Calculated properties

AgO$_2$Tl (R$\bar{3}$m), +1.2% biaxial strain in the (11-20) plane; hybrid DFT (HSE06) (remark: doubtful); theoretical band gap: 0.2 eV
Cu$_3$IrPt$_2$ (Pmmm); DFT-LDA; theoretical band gap: 0.0 eV
Li6UO6 (R-3m), +1% uniaxial strain along [1-100]; hybrid DFT (HSE06); theoretical band gap: 4.0 eV
Ag$_2$Al$_3$FeGa$_3$ (P$\bar{6}$2m); DFT (r2SCAN); theoretical band gap: 0.0 eV
B$_2$CoNi (Pmc2$_1$); mBEEF; theoretical band gap: 0.0 eV
C (C2/m), +1% uniaxial strain along [100], other dimensions held; DFT (PBEsol); theoretical band gap: 3.6 eV [experiment: unstrained C (diamond, Fd-3m): band gap = 5.5 eV (298 K)]
Al$_3$CoSi$_2$Y$_3$ (P$\bar{6}$2m), +4.5% shear strain between [0001] and [1-100]; DFT (r2SCAN); theoretical band gap: 0.0 eV
C$_3$H$_4$I$_2$O$_2$ (P2$_1$/c), at 0.5 GPa; DD-RSH-CAM; theoretical band gap: 5.5 eV
GeNSc$_3$ (Pm$\bar{3}$m); HSE12; theoretical band gap: 0.0 eV
GaLi$_2$MnSe$_4$ (P2/m), spins alternating (001) planes; DFT-LDA; theoretical band gap: 0.0 eV
C$_4$Ta$_3$V (Pm$\bar{3}$m); TASK; theoretical band gap: 0.0 eV
CaGa$_4$O$_7$ (C2/c), +2.4% uniaxial strain along [100]; r²SCAN50; theoretical band gap: 7.9 eV
Cu$_6$GeMg (Cmmm), Cmmm order; hybrid DFT (HSE06); theoretical band gap: 0.0 eV
ordered Rb0.5Li0.5HBrCl (C2, #5), +2.4% uniaxial strain along [010]; revTPSS; theoretical band gap: 5.0 eV
Mg$_3$Se$_4$Te$_2$Zn$_3$ (P3m1); M06; theoretical band gap: 2.5 eV
SSeSnZn (P6$_3$mc), +1% biaxial strain in the (0001) plane; GLLB-SC; theoretical band gap: 1.6 eV